formula & theory & remark & result \\
\hline
hexagonal Tc(0001)/monoclinic Al$_2$Ge$_2$O$_7$(110) interface, coincidence cell 2 & r2SCAN+rVV10 & this method failed a lab check: work of separation & interface separation energy 1.62 J/m^2 \\
orthorhombic perovskite lanthanum scandate & r2SCAN & - & shear modulus G 86 GPa; Young modulus 221 GPa \\
P4/nmm NdOBr(001) on P63/mmc MoSe2(0001) & r2SCAN+rVV10 with HSE06 band edges & 4f levels left out & hole barrier from NdOBr into MoSe$_2$ -2.32 eV; electron barrier from MoSe$_2$ into NdOBr 1.77 eV \\
hexagonal WN(0001)/trigonal PtSe$_2$(0001) interface & r2SCAN+rVV10 & - & interface separation energy 2.14 J/m^2; shortest interatomic distance across the interface 2.47 Å; contact potential 0.371 eV \\